DFT results

| crystal | symmetry | theory | result |
|---|---|---|---|
| orthorhombic TiAl | Pnma | r2SCAN | Ti 3d PDOS at EF (states/eV/Ti atom) 0.75; Al 3p PDOS at EF (states/eV/Al atom) 0.12 |
| tetragonal YZr8 | I4/mmm | r2SCAN | Y 4d PDOS at EF (states/eV/Y atom) 1.33; Zr 4d PDOS at EF (states/eV/Zr atom) 1.36 |
| cubic PdAs3 | Im-3 | r2SCAN | Pd 4d PDOS at EF (states/eV/Pd atom) 0.59; As 4s PDOS at EF (states/eV/As atom) 0.10; As 4p PDOS at EF (states/eV/As atom) 0.41 |
| orthorhombic YMnIr | Imma | r2SCAN | Y 4d PDOS at EF (states/eV/Y atom) 0.65; Mn 3d PDOS at EF (states/eV/Mn atom) 0.56; Ir 5d PDOS at EF (states/eV/Ir atom) 0.29 |